Computed values

initially bare Si0.5Ge0.5(100), with buckled dimers (p(2×2)), after adsorbing 0.8 HF per nm², removal of one surface atom as SiF(g), 1.23 nm² surface cell by HSE06//r²SCAN+rVV10 (remark: not checked against measurements; an upper bound; one random arrangement of the alloy) -> energy required for removal at the least strongly held site found, any ligands being taken from the surface 5.50 eV